Si(100)-2×1 with both atoms of every dimer capped by a single H, reaction Si-H* + MoCl5 → Si-Cl* + MoHCl4 (ligand's swap with surface hydrogen), A = 1.18 nm² per surface cell by r²SCAN+rVV10 (remark: not checked against measurements) -> adsorption energy before reaction (negative if bound) -0.74 eV, reaction energy (from the separated reactants to the separated products) -0.17 eV, reaction energy (from the separated reactants to the adsorbed products, before desorption) -0.61 eV, desorption energy of the gaseous product 0.44 eV